First-principles data

We ran GGA-PBE on $\mathrm{Zn_{Si}}$ in VCoSi [No. 216] (1 of 8 replaced) and found that its lattice parameter a is 5.436 Å, its mean dopant-site bond length (CN = 4) is 2.418 Å and its change in cell volume per atom is 1.043 %.
When TiPtSe$_2$Te$_2$ [No. 6] is calculated with r2SCAN+D3(BJ), the volume is 24.3 Å³ per atom.
When ordered In$_{0.5}$Ga$_{0.5}$N [No. 12] is calculated with r2SCAN+D3(BJ) (remark: doubtful), the orientationally averaged effective hole mass (harmonic average) is 0.603 mₑ.
When the (100) face of γ-triphosphorus pentanitride (3.9 Å thick film) is calculated with PBE+D4, the work function is 5.18 eV.